Computed values

compound & symmetry & system & functional & ε_inf specified in the AMSET settings \\
\hline
cubic Sr₂AuSb & Fm-3m, #225 & - & perturbation theory (r2SCAN) & 18.6 \\
orthorhombic MgHg₂Se₃ & Imm2, #44 & temperature: 900, bands: hse06, carriers: electrons, doping: 19 & perturbation theory (r2SCAN) & 8.3 \\
monoclinic AgBi₂Se₃Cl & C2/m, #12 & temperature: 900, bands: hse06, carriers: electrons, doping: 19 & perturbation theory (r2SCAN) & 12.0 \\
cubic HgCd₃Se₄ & P-43m, #215 & - & perturbation theory (r2SCAN) & 7.8 \\
half-Heusler ScNiSb & - & - & perturbation theory (r2SCAN) & 16.6 \\
monoclinic Li₂SiSe₃ & Cc, #9 & - & perturbation theory (r2SCAN) & 4.7 \\
Li2CdO2 & P-3m1 & - & perturbation theory (r2SCAN) & 3.8 \\
Cu2ZnSnS4 & Pmn21 & - & perturbation theory (r2SCAN) & 8.8 \\
monoclinic Mg₂BN₂Br & C2/c, #15 & - & perturbation theory (r2SCAN) & 3.5 \\
chalcopyrite MgGeP₂ & - & - & perturbation theory (r2SCAN) & 8.4 \\
hexagonal Ba₃BiBO₃ & P6₃/mmc, #194 & temperature: 900, bands: hse06, carriers: holes, doping: 19 & perturbation theory (r2SCAN) & 5.3 \\
monoclinic SnGe₂O₆ & C2/c, #15 & - & perturbation theory (r2SCAN) & 3.3 \\
orthorhombic AgZnGaSe₃ & C222₁, #20 & temperature: 600, bands: hse06, carriers: electrons, doping: 19 & perturbation theory (r2SCAN) & 7.4 \\
tetragonal Ga₂MoO₆ & P4₂/mnm, #136 & temperature: 900, bands: hse06, carriers: holes, doping: 19 & perturbation theory (r2SCAN) & 6.0 \\
monoclinic OsSbTe & P2₁/c, #14 & - & perturbation theory (r2SCAN) & 17.3 \\
orthorhombic ScGaS₃ & Cmc2₁, #36 & - & perturbation theory (r2SCAN) & 6.0 \\